First-principles data

GaZnAlO4 [R3m, No. 160], neutral V_O (next to 1 Ga and 3 Zn), 28-atom supercell, elemental reference states by DFT-PBEsol -> formation enthalpy 3.62 eV
Mo2SiGe3 [Pmc2_1, No. 26], neutral Ge_i, 24-atom supercell, elemental reference states by vdW-DF (remark: doubtful: it includes the strain energy of another functional's geometry) -> formation enthalpy 7.61 eV